Within LDA, ordered NiGe0.5Si0.5(010) surface (Pmc21, no. 26) (17.2 Å film) is found to have a density of states within about 0.2 eV of the Fermi energy of 0.447 states/eV per atom.

Within r²SCAN, NbTaAsP(010) surface (Imm2, no. 44) (10.2 Å film) is found to have a density of states within about 0.2 eV of the Fermi energy of 0.496 states/eV per atom.

MgAl2 (P-3m1) was studied in GGA-PBEsol, where its density of states within about 0.2 eV of the Fermi energy equals 0.361 states/eV per atom and its average Fermi velocity equals 11.58 10⁵ m/s.

Within GGA-PBE, Si5C (Imm2) is found to have a density of states within about 0.2 eV of the Fermi energy of 0.071 states/eV per atom.

Ni2BaAs2 (C2/m, no. 12) was studied in GGA-PBE, where its density of states within about 0.2 eV of the Fermi energy equals 0.739 states/eV per atom.

PbSc2(10-10) surface (P63/mmc, no. 194) (8.9 Å film) was studied in GGA-PBE, where its density of states within about 0.2 eV of the Fermi energy equals 1.648 states/eV per atom.

Within GGA-PBE, Hf2Ta3 (C2/m) is found to have a density of states within about 0.2 eV of the Fermi energy of 1.304 states/eV per atom.

Within GGA-PBE, trichromium silicide(110) surface (Fm-3m, no. 225) (8.0 Å film) (remark: doubtful) is found to have a density of states within about 0.2 eV of the Fermi energy of 0.878 states/eV per atom, an electron spin polarization in an energy window around EF of -14.30 % and a maximum spin magnetic moment on a single atom of 2.170 Bohr magnetons.

Within AM05, the (010) surface of HfTiGe2 (Amm2) (7.6 Å film) is found to have a density of states within about 0.2 eV of the Fermi energy of 0.741 states/eV per atom.

tetragonal tungsten disilicide(110) surface (4.5 Å film) was studied in GGA-PBEsol, where its density of states within about 0.2 eV of the Fermi energy equals 0.683 states/eV per atom.

cobalt aluminide(001) surface (C2/m, no. 12) (15.5 Å film) was studied in r²SCAN, where its density of states within about 0.2 eV of the Fermi energy equals 0.551 states/eV per atom, its electron spin polarization in an energy window around EF equals -22.07 % and its maximum spin magnetic moment on a single atom equals 1.449 Bohr magnetons.

Within PW91, fcc indium(001) surface (12.0 Å film) (remark: doubtful) is found to have a density of states within about 0.2 eV of the Fermi energy of 0.480 states/eV per atom.

tungsten(110) surface (9.0 Å film) was studied in GGA-PBE, where its density of states within about 0.2 eV of the Fermi energy equals 0.728 states/eV per atom.

Within LDA, a 2D sheet of ordered CuSe0.5Te0.5 (Pmm2, no. 25) (2 layers) is found to have a density of states within about 0.2 eV of the Fermi energy of 0.404 states/eV per atom.

Within rev-vdW-DF2, a (110) thin film of radium (about 11 Å thick, with Hf for the outermost Ra) is found to have a density of states within about 0.2 eV of the Fermi energy of 2.143 states/eV per atom.

AlZnPdSc(110) surface (F-43m, no. 216) (9.0 Å film) was studied in GGA-PBEsol, where its density of states within about 0.2 eV of the Fermi energy equals 0.619 states/eV per atom.